Computed values

We ran HSE on N substituting for O (site 2 of 2) in a sheet of MoO2Cl2 (12.5% N) and found that its calculated maximum gap around the Fermi energy is 1.882 eV, its calculated energy of the lowest unoccupied state relative to the highest occupied state is 1.392 eV, its total spin moment ms of the cell is 1 μB and its largest local magnetic moment (spin contribution) is 0.385 μB. We ran BEEF-vdW on Pb3SnSe4 (Pmn2_1) and found that its calculated maximum gap around the Fermi energy is 0.442 eV and its calculated energy of the lowest unoccupied state relative to the highest occupied state is 0.442 eV. We ran GGA-PBEsol on In substituting for Al (next to 1 As and 3 Sb) in Al4PAsSb2 (P3m1) (1 in 36) and found that its calculated maximum gap around the Fermi energy is 0.242 eV and its calculated energy of the lowest unoccupied state relative to the highest occupied state is 0.242 eV. We ran r²SCAN+D3(BJ)-ATM on a sulfur atom occupying a selenium lattice site (S_Se) (next to 2 Pt and 1 Sn) in SnPtSe4 (C2/m) (1 in 24) and found that its calculated maximum gap around the Fermi energy is 0.844 eV and its calculated energy of the lowest unoccupied state relative to the highest occupied state is 0.844 eV. We ran r²SCAN on an antimony atom occupying a tellurium lattice site (Sb_Te) in Li2BaSiTe4 (I-42m) (1 in 16) and found that its calculated maximum gap around the Fermi energy is 0.409 eV and its calculated energy of the lowest unoccupied state relative to the highest occupied state is 0.374 eV. When a neutral Sc vacancy (site 1 of 3) in MgSc6HfN8 (C2/m) (48-atom cell) is calculated with HSE, the calculated maximum gap around the Fermi energy is 1.541 eV and the calculated energy of the lowest unoccupied state relative to the highest occupied state is 0.000 eV. When a cadmium atom occupying a zinc lattice site (Cd_Zn) in PdZnF6 (R-3) (1 in 4) is calculated with DD-RSH-CAM, the calculated maximum gap around the Fermi energy is 6.376 eV and the calculated energy of the lowest unoccupied state relative to the highest occupied state is 6.376 eV. We ran r²SCAN on ordered In0.375Ga0.625As (P1) and found that its calculated maximum gap around the Fermi energy is 0.428 eV and its calculated energy of the lowest unoccupied state relative to the highest occupied state is 0.428 eV. When Ge substituting for In in a sheet of InSbO3 (1 in 6) is calculated with GGA-PBEsol, the calculated maximum gap around the Fermi energy is 2.334 eV and the calculated energy of the lowest unoccupied state relative to the highest occupied state is 0.099 eV. We ran HISS on a sulfur atom occupying an oxygen lattice site (S_O) (site 4 of 4) in NbVO5 (Pnma) (1 in 20) and found that its calculated maximum gap around the Fermi energy is 2.719 eV and its calculated energy of the lowest unoccupied state relative to the highest occupied state is 2.719 eV. When a hafnium atom occupying a tantalum lattice site (Hf_Ta) in TaCoSi (F-43m) (1 in 8) is calculated with TM, the calculated maximum gap around the Fermi energy is 1.191 eV and the calculated energy of the lowest unoccupied state relative to the highest occupied state is 0.000 eV. When CdZnGeO4 (Cmcm) is calculated with r²SCAN0, the calculated maximum gap around the Fermi energy is 4.335 eV and the calculated energy of the lowest unoccupied state relative to the highest occupied state is 4.335 eV. We ran HSE on Ni2SiO4 spinel (remark: doubtful: two programs disagree under PBEsol) and found that its calculated maximum gap around the Fermi energy is 4.652 eV and its calculated energy of the lowest unoccupied state relative to the highest occupied state is 4.652 eV. When a niobium atom occupying a gadolinium lattice site (Nb_Gd) in A-type Gd2O3 (1 in 12) is calculated with HSE (remark: doubtful), the calculated maximum gap around the Fermi energy is 3.529 eV, the calculated energy of the lowest unoccupied state relative to the highest occupied state is 1.514 eV, the total spin moment ms of the cell is 75 μB and the largest local magnetic moment (spin contribution) is 6.843 μB. Experimentally, undoped Gd2O3 (Ia-3) has a band gap of 5.3 eV (approximate). When ordered Cd0.75Zn0.25Se0.5Te0.5 (Pm) is calculated with DD-RSH-CAM, the calculated maximum gap around the Fermi energy is 1.718 eV and the calculated energy of the lowest unoccupied state relative to the highest occupied state is 1.718 eV. When Cd substituting for Ga (site 1 of 2) in BaGa4O7 (Pmn21) (1 in 16) is calculated with r²SCAN+rVV10, the calculated maximum gap around the Fermi energy is 2.740 eV and the calculated energy of the lowest unoccupied state relative to the highest occupied state is 0.448 eV.